Computed values

compound  space group  system  method  atomic volume [Å³/atom]
rhombohedral MgPb3Se2Te2  R3m, #160  (10-10) plane strained biaxially by -3%  r2SCAN  29.6
tetragonal YZr2N3  I4/mmm, #139  -  LAK  13.2
tetragonal Ba2TiRuO6  P4/mmm, #123  -  MACE-MPA-0 (machine-learned potential)  13.3
cubic Co7Pt  Fm-3m, #225  (001) plane strained biaxially by +1%  PET-OMat-S (machine-learned potential)  11.7
hexagonal YNbCN  P-6m2, #187  -  vdW-DF3-opt2  12.6
CS2  Cmce  at 1 GPa  r2SCAN+D3(BJ)  23.0
monoclinic MoSe2  C2/m, #12  (100) plane strained biaxially by +1.5%  r2SCAN+rVV10  21.2
tetragonal RhPt2Cu4Ni  I4/mmm, #139  (001) plane strained biaxially by -1.5%  HSE06  12.8